DFT results

optB88-vdW//rev-vdW-DF2 run on Al(CH3CH(CH2)CH3)3* → Al(CH3CH(CH2)CH3)2* + CH3CH(CH2)CH3* on Al/Ni-terminated NiAl(110) with 1.8 CH2CHCH2 nm⁻² preadsorbed, surface cell area 1.64 nm² (remark: the same calculation in rev-vdW-DF2 missed its lab check on clean surfaces' barriers; the barrier may be too high, as the path starts above the reactants' lowest state; the saddle has no imaginary mode on a rigid slab; the layer rearranges into a higher form than its reference, and a lower one may exist; any barrier to entering the layer is left out) finished: apparent activation energy relative to the gas-phase reactant = -1.07 eV
optB88-vdW//rev-vdW-DF2 run on reaction Co(iPr-amd)2* → Co(CH3CH(CH3)NC(CH3)NC(CH3)CH3)(iPr-amd)* + H* on Co/Si-terminated CoSi(100) precovered with 1.9 N(CH3)2 per nm², 1.56 nm² cell, iPr-amd: N,N'-diisopropylacetamidinate (remark: the same calculation in rev-vdW-DF2 missed its lab check on clean surfaces' barriers; the barrier may be far too high, as the path may not begin at the reactant's lowest pose) finished: apparent activation energy relative to the gas-phase reactant = -0.95 eV, transition-state energy relative to that on the clean surface, both referenced to the gas phase = 2.65 eV
rev-vdW-DF2 run on the reaction Mo(C6H6)2* → Mo(C6H6)* + C6H6* on Mo/N-terminated β-Mo2N(001) (remark: this method missed its lab check; the path may rise further; a lower path, on which other bonds change too, may exist; only an estimate, as no saddle converged) finished: apparent activation energy relative to the gas-phase reactant = -0.43 eV
optB88-vdW//rev-vdW-DF2 run on SiH2I2* dissociation into SiHI2* and H* on the Si-terminated (112) surface of tetragonal WSi2 with 5.6 preadsorbed I atoms per nm², surface cell area 1.24 nm² (remark: the same calculation in rev-vdW-DF2 missed its lab check on clean surfaces' barriers; the layer has a lower arrangement that the search missed; the barrier may be too high, as the path starts above the reactants' lowest state; the surface itself rearranges; the layer rearranges into a higher form than its reference, and a lower one may exist; may include a further rebuilding of the surface; a lower path, on which other bonds change too, may exist) finished: apparent activation energy relative to the gas-phase reactant = 1.81 eV